Calculated properties

Within rigid-ion Morse (force field), SrCa2Mg3O6 (C2/m) is found to have a v_t (polycrystal) of 4.060 km s⁻¹ and a Debye temperature from elastic wave velocities of 584.1 K. Within rVV10, an ultrathin sheet of Mo3 S3 Se1 Te2 (Cm) (number of layers: 1) (remark: doubtful) is found to have a conduction-band effective mass of 0.73 m_e. Within PBEsol, Br replacing S (BrS) (site 3 of 3) in a sheet of N2S3Cl2 (chlorothiodithiazyl chloride) (on 1 of 15 sublattice sites) (remark: doubtful) is found to have an E_vac − E_CBM of 5.04 eV. As1 Cd2 N1 Zn1 (P21/m) was studied in PET-MAD-S 1.6 (machine-learned potential), where its heat of formation equals 0.12 eV/atom. The (001) surface of MnTiF6 (Fm-3m) (4.0 Å film) was studied in HSE06, where its average nearest-neighbor distance equals 1.892 Å, its film thickness measured between the outermost atomic centers equals 3.570 Å and its smallest interatomic separation equals 1.785 Å. Pd2 Sb2 Sr1(1 0 0) (P4/nmm) (film 9.3 angstroms in thickness) was studied in MS-B86bl, where its vacuum work function equals 3.79 eV. Within HSE06, a (001)-oriented film of V2 W5 (≈14-Å-thick layer, film plane {310} in the underlying cubic frame) is found to have an electronic DOS in a window of about ±0.2 eV centered on the Fermi energy of 0.492 states/eV per atom. Within r2SCAN, Li2TlMnBr6 (P-1) is found to have a largest local spin magnetic moment μ_spin of 3.939 Bohr magnetons.